Computed values

r²SCAN+rVV10 gives Ti substituting for Zr in BeZrB [P-6m2] (1 in 8) a D(E) averaged from about 0.4 eV below to about 0.4 eV above EF of 0.388 states/eV per atom. PBEsol gives a Ni atom occupying a Pt lattice site (NiPt) (next to 8 Fe, 2 Pd and 2 Pt) in Fe4Pt3Pd intermetallic [Cmmm] (8.33% Ni) a D(E) averaged from about 0.4 eV below to about 0.4 eV above EF of 0.753 states/eV per atom, a spin polarization near the Fermi level of -50.17 %, a cell spin magnetic moment of 53.63 μ_B and a largest atomic spin magnetic moment of 2.961 μ_B. LDA predicts that a neutral lattice vacancy (VGe) (site 2 of 2) in R8 Ge [R-3] (32-atom cell) has a D(E) averaged from about 0.4 eV below to about 0.4 eV above EF of 0.237 states/eV per atom. PBE predicts that an atomically thin sheet of SnGeTe2Se2 has a D(E) averaged from about 0.4 eV below to about 0.4 eV above EF of 0.405 states/eV per atom.